First-principles data

| crystal | symmetry | method | vibrational free energy (50 K) [meV/atom] | vibrational free energy (100 K) [meV/atom] | vibrational free energy (200 K) [meV/atom] | vibrational free energy (298 K) [meV/atom] | vibrational free energy (600 K) [meV/atom] | vibrational free energy (1000 K) [meV/atom] |
|---|---|---|---|---|---|---|---|---|
| brownmillerite-type Ca<sub>2</sub>MnGaO<sub>5</sub> | No. 62 | r2SCAN+U | 61 | 59 | 50 | 33 | -56 | -231 |
| Ti<sub>2</sub>Pd<sub>3</sub> | No. 63 | r2SCAN | 28 | 24 | 3 | -28 | -168 | -414 |
| Ti<sub>3</sub>ZnN | No. 63 | r2SCAN | 54 | 52 | 42 | 23 | -73 | -258 |
| C<sub>8</sub>H<sub>4</sub>CuN<sub>2</sub>O<sub>4</sub> | No. 62 | r2SCAN+rVV10 | 169 | 168 | 162 | 151 | 96 | -18 |
| Pd<sub>3</sub>In<sub>7</sub> | No. 229 | r2SCAN | 19 | 12 | -16 | -56 | -223 | -505 |
| GeAs4Se8 | F-43m | r2SCAN+rVV10 | 24 | 18 | -8 | -44 | -200 | -466 |
| Ca2ZnN2 | I4/mmm | r2SCAN | 54 | 53 | 42 | 23 | -76 | -263 |
| MnScInF<sub>6</sub> | No. 149 | r2SCAN+U | 41 | 37 | 18 | -10 | -137 | -363 |
| Li4Al3Ge3O12Br | P-43n | r2SCAN | 79 | 78 | 70 | 55 | -23 | -180 |
| LaAlTeO<sub>6</sub> | No. 163 | r2SCAN | 75 | 73 | 65 | 51 | -28 | -187 |
| Mg6NiMnO8 | P4/mmm | r2SCAN+U | 69 | 68 | 63 | 50 | -23 | -177 |
| Bi<sub>6</sub>RuO<sub>12</sub> | No. 2 | r2SCAN | 48 | 44 | 29 | 5 | -110 | -318 |
| Bi2GeS4 | Pnma | r2SCAN+rVV10 | 27 | 21 | -2 | -37 | -186 | -443 |
| Hg<sub>2</sub>SO<sub>4</sub> | No. 13 | r2SCAN+rVV10 | 73 | 68 | 50 | 24 | -88 | -289 |
| ZrRuIrGa | No. 216 | r2SCAN | 31 | 28 | 11 | -17 | -147 | -378 |
| K<sub>2</sub>MgZn<sub>2</sub>Se<sub>4</sub> | No. 12 | r2SCAN+rVV10 | 24 | 19 | -5 | -40 | -191 | -451 |